At the r²SCAN+rVV10 level, initially bare Au(100), after adsorbing 11.9 F per nm² (1.34 nm² cell) (remark: a rebuilt layer, which a real surface needn't reach; from a provisional projection) shows a mean ICOHP per F-Au bond, added F with 2 Au neighbors of -1.70 eV and a mean F-Au bond order (ICOBI) for added F bonded to 2 Au of 0.23.